Sr2CaGaN3 (P4/mmm) (+1.8% shear strain between [110] and [001]) was studied in r2SCAN+D4, where its total energy per atom referenced to zero strain equals 0.606 meV/atom and its shearing stress equals 0.592 GPa.
Within PBEsol, In3PO7 (R3m) is found to have a static dielectric constant ε$_0$ of 12.